Calculations on a substitutional Se atom next to a substitutional Zn atom in diamond cubic elemental silicon (Fd-3m) (charge +1, spin 1/2, about Cs symmetry, nucleus: Si with 4 Si at 2.35 to 2.37 Å, 2.35 Å from the atom with the most spin, mean of 2 alike) with PBEsol on HSE06 geometries (remark: probably depends on the cell's size; the isotropic part lacks core polarization) yield an isotropic ²⁹Si hyperfine coupling a of -4.81 MHz and an axial ²⁹Si hyperfine coupling b (A∥ = a + 2b) of -3.81 MHz.